First-principles data

With PBEsol on HSE06 geometries, we obtain for a Mn atom occupying a Si lattice site in 4H-silicon carbide [P63mc, #186] (4H polytype, charge +1, spin 1, on the hexagonal site of Si, about C3v symmetry, nucleus: C with 4 Si at 1.88 to 1.90 Å, 4.73 Å from the atom with the most spin, mean of 3 alike) (remark: may be spin-contaminated) an isotropic ¹³C hyperfine coupling a of 0.52 MHz, an axial ¹³C hyperfine coupling b (A∥ = a + 2b) of -0.10 MHz and a net spin on the atom (in its Voronoi cell) of -0.003 electrons.